Q: What does r2SCAN-D4//ωB97X-D3(BJ) give for the gas-phase dissociative ionization e⁻ + NEtMe2 → NMe2 + C2H5⁺ + 2 e⁻ (parent molecule: ethyldimethylamine)?
A: The thermochemical threshold at 0 K is 11.13 eV.

Q: What does PBEsol on rescaled r2SCAN geometries give for a free-standing (0001) nanofilm (thickness 0.64 nm) of Ru (ruthenium metal) (P6_3/mmc) (3 atomic layers, with 7.9 N atoms/nm² adsorbed in an ordered layer on the top face, 300 K, current along [1-100]) (remark: not checked against measurements)?
A: The G_ball/W is 12.5 G₀/nm, the Sharvin conductance per unit cross section GSh/A is 1.52 ×10¹⁵ S/m², the ballistic conductance per unit area relative to bulk is 1.08, the (σ/τ)/(σ/τ)_bulk at equal constant τ is 0.621 and the ballistic conductance normalized to the clean-film value in the same crystallographic direction is 0.940.

Task: estimate the r2SCAN-D4//PBE0-D3(BJ) result for the gas-phase reaction WOCl4(AsH3) → WOCl4 + AsH3 (remark: this method missed its lab check).
Answer: bond strength as the dissociation enthalpy at T = 298 K 26.2 kJ/mol

Q: What does DFT-r2SCAN give for the 17 O atoms (those within 4 Å of the defect) at an O vacancy holding two H (charge 0; as two H on metals; the missing O was bonded to 2 In and 2 Zn; nearest metals Zn at 2.1 Å, In at 2.2 Å, Zn at 2.6 Å, In at 3.2 Å and Ga at 3.4 Å) in low-density non-crystalline InGaZnO4 (mass density 5.24 g/cm³) (remark: not checked against measurements; a learned potential made the glass; includes a lasting rearrangement of the glass)?
A: The mean initial-state O 1s core-level shift (CLS) in binding energy vs. the same atoms without the defect is 0.00 eV.